Computed values

With transition-state theory with Eckart tunneling on r2SCAN-D4//ωB97X-D3(BJ) (ωB97X-V for some structures), we obtain for the gas-phase protolysis Ru(CH3)Cp(CO)2 + HCOOH → Ru(HCOO)(CH3)(CO)2 + CpH (remark: the same calculation in ωB97M-V missed its lab check on rates; part of the path wasn't followed, so the barrier may be higher) a log10 of the rate constant in cm³ molecule⁻¹ s⁻¹ (100 °C, high-pressure limit) of -30.9, a log10 of the rate constant in cm³ molecule⁻¹ s⁻¹ (200 °C, high-pressure limit) of -27.5, a log10 of the rate constant in cm³ molecule⁻¹ s⁻¹ (300 °C, high-pressure limit) of -25.3 and a log10 of the rate constant in cm³ molecule⁻¹ s⁻¹ (400 °C, high-pressure limit) of -23.7.

Calculations on a substitutional Na impurity (NaC) in cubic diamond (C) (charge -2, spin 1/2, about C3v symmetry, nucleus: C with 3 C at 1.46 Å and 1 Na at 1.91 Å, 3.15 Å from the atom with the most spin, mean of 3 alike) with DD-PBE0 on HSE06 geometries yield an isotropic ¹³C hyperfine coupling a of 5.55 MHz, an axial ¹³C hyperfine coupling b (A∥ = a + 2b) of 5.38 MHz and a net spin on the atom (in its Voronoi cell) of 0.041 electrons.

Calculations on Ag diffusing by the vacancy mechanism in ZrB<sub>2</sub> (space group P6/mmm, #191) (on Zr's site, paired with a vacancy of Zr, rich limits set by the pure elements or spontaneous vacancies, ignoring other compounds) with RPBE on r2SCAN geometries (remark: the same calculation in r2SCAN missed its lab check; may not be converged with the cell's size; diffusion in real samples may be far faster) yield an activation energy of diffusion with equilibrium vacancies (Zr-rich) of 9.53 eV and an activation energy of diffusion with equilibrium vacancies (B-rich) of 6.54 eV.

With r2SCAN+rVV10, we obtain for the ligand transfer F* + AlCl(CH3)2 → Cl* + AlF(CH3)2, which hands Cl to a top Al atom (originally bonded to 6 F; already with 1 Cl in place of as many F) on α-AlF<sub>3</sub>(01-12) at the hexacoordinated surface site (1.92 nm² cell) a zero-point correction to the adsorption energy before reaction of 0.08 eV.

With r2SCAN+rVV10, we obtain for an m-HfO<sub>2</sub> (001) slab in vacuum (P21/c, 6 cation layers) (2×1 cell, bare, doped with 1 N for O and 1 F for O per 53 Å² cell, dopants in the outermost cation layer) (remark: not checked against measurements) a mean number of cations bound to N of 4, a mean bond length of N of 2.170 Å, a mean Bader charge of N of -1.72 e, a mean number of cations bound to F of 2, a mean bond length of F of 2.240 Å and a mean Bader charge of F of -0.81 e.

With DFT-LDA, we obtain for the tetragonal (P42/nmc) phase of HfO<sub>2</sub> doped with Sc on 12.5% of cation sites, with 3.12% of the O sites vacant for charge compensation (clamped to the polar phase's (001) plane at 0% biaxial strain, in its own lowest orientation, one quasi-random Hf28Sc4O62 cell) (remark: the same calculation in r2SCAN+rVV10 missed its lab check; the tetragonal cell is distorted, and is tetragonal only on average) an energy relative to the polar Pca21 film of 10.0 meV per formula unit.

With r2SCAN on r2SCAN+rVV10 geometries, we obtain for the reaction Y-O + NH3 → Y-NH2 + H-O of one molecule with one Y-O bond in amorphous Y2O3 (at one 2.12 Å bond picked for a low transition state, with the attacked Y bonded to 5 O, and the leaving O to 4 Y at angles of 96°, 98° and 160° to the bond) (remark: the same calculation in r2SCAN+rVV10 missed its lab check on reaction energies; a learned potential made the glass; other bonds change too; the search is unsure in glasses with a metal; the attacked bond doesn't fully break) a reaction energy (from the free gas and the empty glass, negative if favourable) of -0.19 eV.

Calculations on gaseous Sb(SiH3) (name: (silyl)antimony) with binary-encounter-Bethe (BEB) theory on G0W0 levels//ωB97X-D3(BJ) (remark: not checked against measurements) yield a total electron-impact ionization cross section at 70 eV of 9.94 Å², a total electron-impact ionization cross section at 100 eV of 8.92 Å², a total electron-impact ionization cross section at 200 eV of 6.31 Å², a total electron-impact ionization cross section at 500 eV of 3.39 Å² and a total electron-impact ionization cross section at 1000 eV of 1.98 Å².

With r²SCAN, we obtain for P on Si's site next to Ti on Si's site in beta-Si3N4 (space group P63/m) (charge +1) (remark: such values missed their lab check) an initial-state N 1s binding-energy shift from the perfect crystal (one atom 3.0 Å from the defect's centre) of 1.36 eV, an initial-state N 1s binding-energy shift from the perfect crystal (one atom 3.3 Å from the defect's centre, the lower in value of 2 sorts there) of 0.10 eV, an initial-state N 1s binding-energy shift from the perfect crystal (one atom 3.3 Å from the defect's centre, the higher in value of 2 sorts there) of 0.69 eV, an initial-state Si 2p binding-energy shift from the perfect crystal (mean over 2 atoms 3.3 Å from the defect's centre) of 0.71 eV, an initial-state Si 2p binding-energy shift from the perfect crystal (one atom 3.4 Å from the defect's centre) of 0.40 eV and an initial-state N 1s binding-energy shift from the perfect crystal (one atom 3.5 Å from the defect's centre) of 0.69 eV.

Calculations on Zr at the W position (ZrW) in WSi<sub>2</sub> (space group I4/mmm, #139) (rich limits set by the pure elements or spontaneous vacancies, ignoring other compounds) with PBEsol on r2SCAN geometries (remark: not checked against measurements; may not be converged with the cell's size) yield a solution energy (W-rich, Zr from bulk Zr) of 0.32 eV and a solution energy (Si-rich, Zr from bulk Zr) of -1.02 eV.

With r²SCAN, we obtain for a freestanding 1.1-nm-thick (100)-oriented thin film of CoSi (space group P2<sub>1</sub>3, #198) (20 atomic layers, both faces Co/Si-terminated and cut 0.87 Å above the next Co/Si layer, with 5.2 N atoms/nm² adsorbed in an ordered layer on the top face) (remark: this method missed its lab check on elements' work functions; magnetic here, unlike the bulk, perhaps spuriously; the adsorbed layer is unstable against desorbing as molecules) a work function (mean of the top and bottom faces) of 5.14 eV.

With optB88-vdW//rev-vdW-DF2, we obtain for the reaction (CH3)3CNH2* → (CH3)3CNH* + H* on Mo(110) precovered with 2.9 (CH3)3CN per nm² (1.75 nm² cell) (remark: the same calculation in rev-vdW-DF2 missed its lab check on clean surfaces' barriers; the clean surface's cell may differ in width) an energy of the transition state less that on the clean surface, both relative to the gas of 0.98 eV.